First-principles data

With GGA-PBE, we obtain for CdZn3O4 in Pm (+1.5% biaxial strain in the (001) plane) a cell volume per atom of 13.6 Å^3/atom.